Simulation summary

Zn2Al in Immm; DFT (PBEsol); density of states within about 0.2 eV of the Fermi level: 0.315 states/eV per atom; shear modulus (Hill average): 19.31 GPa; Young's modulus (Hill average): 53.87 GPa; Poisson's ratio (Hill average): 0.395; longitudinal speed of sound in a polycrystal: 4.372 km/s; transverse speed of sound in a polycrystal: 1.821 km/s
Mg2Pt4B in Cmmm, -3% biaxial strain in the (001) plane; DFT-LDA; density of states within about 0.2 eV of the Fermi level: 0.300 states/eV per atom
Al1 B2 N1 Sb2 in P3m1, trigonal; LDA+SOC; density of states within about 0.2 eV of the Fermi level: 0.082 states/eV per atom
Al4 Pd2 Sc3 in P-6, hexagonal, with the lattice vectors of Sc3Pd2In4; DFT (PBEsol); density of states within about 0.2 eV of the Fermi level: 0.426 states/eV per atom; shear modulus (Hill average): 42.99 GPa; Young's modulus (Hill average): 102.9 GPa; elastic constant C11: 108.8 GPa; elastic constant C12: 22.83 GPa; elastic constant C13: 40.65 GPa
AuAg8 in I4/mmm, +0.5% biaxial strain in the (001) plane; DFT (PBEsol); density of states within about 0.2 eV of the Fermi level: 0.263 states/eV per atom; energy relative to the unstrained cell: 0.255 meV/atom; mean in-plane stress, positive in tension: 0.456 GPa
Fe1 Ni6 Pt2 in C2/m, monoclinic; hybrid DFT (HSE06); density of states within about 0.2 eV of the Fermi level: 0.393 states/eV per atom; spin polarisation near the Fermi level: -40.15 %; largest spin moment on one atom: 3.473 μB
HfAg3 in Pm-3m; rev-vdW-DF2; density of states within about 0.2 eV of the Fermi level: 1.195 states/eV per atom; mean Fermi velocity: 3.264 10⁵ m/s
Cu1 Ni5 Sb2 in R-3m, rhombohedral; DFT (PBEsol); density of states within about 0.2 eV of the Fermi level: 0.564 states/eV per atom
Ca1 In2 Ir2 in I4/mmm, tetragonal, uniaxial strain ε = +1% along [001]; WC; density of states within about 0.2 eV of the Fermi level: 0.460 states/eV per atom
Cu5 Si1 Sn1 in P4/mmm, tetragonal; DFT-LDA; density of states within about 0.2 eV of the Fermi level: 0.291 states/eV per atom
Mo3 Pt2 W3 in P-4m2, tetragonal, biaxial ε_∥ = +1.2%, (001) plane; DFT (PBEsol); density of states within about 0.2 eV of the Fermi level: 0.817 states/eV per atom; energy relative to the unstrained cell: 4.167 meV/atom; mean in-plane stress, positive in tension: 3.752 GPa
Ga1 Ti1 Zn1 Zr1 in I-4m2, tetragonal, -3.6% biaxial (001) strain at constant perpendicular cell length; AM05; density of states within about 0.2 eV of the Fermi level: 0.744 states/eV per atom; mean Fermi velocity: 3.559 10⁵ m/s